First-principles data

| formula | system | functional | remark | result |
|---|---|---|---|---|
| pristine m-HfO2(-111) | ordered monolayer of the alcohol C18H38O (R-OH → RO* + H*, R = octadecyl, H* on a surface anion), 2-molecule cell, 4.58 molecules/nm² | r2SCAN+rVV10 on rev-vdW-DF2 geometries | not checked against measurements; protons moved, so the layer isn't quite the equation's product | reaction energy per molecule (from the uncoated surface and the gas, negative if favourable) -3.00 eV |
| bare α-Al2O3(0001) | ordered monolayer of the thiol C12H26S (R-SH → RS* + H*, R = dodecyl, H* on a surface anion), 5.11 molecules per nm², 1 per cell | optB88-vdW on rev-vdW-DF2 geometries | not checked against measurements | reaction energy per molecule (from the uncoated surface and the gas, negative if favourable) -2.81 eV |
| (100) face of bare copper | ordered monolayer of the phosphonic acid C10H6F17O3P (R-PO(OH)2 → RPO3H* + ½ H2, R = 1H,1H,2H,2H-perfluorodecyl), 1-molecule cell, 2.25 molecules/nm² | r2SCAN+rVV10 on rev-vdW-DF2 geometries | not checked against measurements | reaction energy per molecule (from the uncoated surface and the gas, negative if favourable) -2.63 eV; work function of the uncoated surface 4.65 eV |
| bare Au(111) | ordered monolayer of the phosphonic acid C12H27O3P (R-PO(OH)2 → RPO3* + H2, R = dodecyl), 3.43 molecules per nm², 1 per cell | rev-vdW-DF2 | not checked against measurements; without the herringbone reconstruction | reaction energy per molecule (from the uncoated surface and the gas, negative if favourable) 0.33 eV; reaction energy per area (from the uncoated surface and the gas, negative if favourable) 1.1 eV/nm²; work function of the uncoated surface 5.47 eV |
| (110) face of bare tungsten | ordered monolayer of the thiol C11H22S (R-SH → RS* + ½ H2, R = undec-10-enyl), 1-molecule cell, 4.72 molecules/nm² | rev-vdW-DF2 | not checked against measurements | reaction energy per molecule (from the uncoated surface and the gas, negative if favourable) -3.24 eV; reaction energy per area (from the uncoated surface and the gas, negative if favourable) -15.3 eV/nm²; work function of the uncoated surface 5.07 eV |
| bare Cu2O(111) | ordered monolayer of the phosphonic acid C7H9O3P (R-PO(OH)2 → RPO3H* + H*, R = benzyl, H* on a surface anion), 4.84 molecules per nm², 3 per cell | rev-vdW-DF2 | not checked against measurements; a non-stoichiometric surface may be more stable; not every molecule is bonded to the surface; protons moved, so the layer isn't quite the equation's product; includes a rearrangement of the surface | reaction energy per molecule (from the uncoated surface and the gas, negative if favourable) -2.18 eV; reaction energy per area (from the uncoated surface and the gas, negative if favourable) -10.6 eV/nm² |
| pristine m-ZrO2(-111) | ordered monolayer of the phosphonic acid C6H7O3P (R-PO(OH)2 → RPO3H* + H*, R = phenyl, H* on a surface anion), 2-molecule cell, 4.51 molecules/nm² | optB88-vdW on rev-vdW-DF2 geometries | not checked against measurements | reaction energy per molecule (from the uncoated surface and the gas, negative if favourable) -3.08 eV |
| bare (100) surface of TiN | ordered monolayer of the phosphonic acid C4H11O3P (R-PO(OH)2 → RPO3H* + ½ H2, R = butyl), 2-molecule cell, 4.48 molecules/nm² | rev-vdW-DF2 | not checked against measurements | reaction energy per molecule (from the uncoated surface and the gas, negative if favourable) -3.30 eV; reaction energy per area (from the uncoated surface and the gas, negative if favourable) -14.8 eV/nm²; work function of the uncoated surface 3.19 eV |
| clean TiO2 anatase (101) | ordered monolayer of the amine C18H39N (R-NH2 → RNH2*, R = octadecyl), 1-molecule cell, 2.58 molecules/nm² | BEEF-vdW on rev-vdW-DF2 geometries | not checked against measurements | reaction energy per molecule (from the uncoated surface and the gas, negative if favourable) -2.15 eV |
| (110) face of bare molybdenum | ordered monolayer of the carboxylic acid C11H5F17O2 (R-COOH → RCOO* + ½ H2, R = 1H,1H,2H,2H-perfluorodecyl), 1-molecule cell, 2.38 molecules/nm² | r2SCAN+rVV10 on rev-vdW-DF2 geometries | not checked against measurements; a carboxylate has bent over, and binds through its carbon too | reaction energy per molecule (from the uncoated surface and the gas, negative if favourable) -3.25 eV |
| (0001) face of bare cobalt | ordered monolayer of the amine C18H39N (R-NH2 → RNH2*, R = octadecyl), 2-molecule cell, 5.44 molecules/nm² | optB88-vdW on rev-vdW-DF2 geometries | not checked against measurements | reaction energy per molecule (from the uncoated surface and the gas, negative if favourable) -2.80 eV |
| (110) face of bare tantalum | ordered monolayer of the phosphonic acid C10H6F17O3P (R-PO(OH)2 → RPO3H* + ½ H2, R = 1H,1H,2H,2H-perfluorodecyl), 1-molecule cell, 2.61 molecules/nm² | optB88-vdW on rev-vdW-DF2 geometries | not checked against measurements | reaction energy per molecule (from the uncoated surface and the gas, negative if favourable) -4.18 eV |
| (0001) face of bare ruthenium | ordered monolayer of the thiol C11H25NS (R-SH → RS* + ½ H2, R = 11-aminoundecyl), 1-molecule cell, 3.97 molecules/nm² | rev-vdW-DF2 | not checked against measurements | reaction energy per molecule (from the uncoated surface and the gas, negative if favourable) -3.14 eV; reaction energy per area (from the uncoated surface and the gas, negative if favourable) -12.5 eV/nm²; work function of the uncoated surface 5.34 eV |
| SiO2(0001) (α-quartz, 9.7 geminal SiOH/nm²) | ordered monolayer of the aminosilane C16H34F3NSi (O-H* + R-SiMe2(NMe2) → O-SiMe2R* + HNMe2, R = 12,12,12-trifluorododecyl), 2-molecule cell, 2.44 molecules/nm² | rev-vdW-DF2 | not checked against measurements | reaction energy per molecule (from the uncoated surface and the gas, negative if favourable) -1.27 eV; reaction energy per area (from the uncoated surface and the gas, negative if favourable) -3.1 eV/nm² |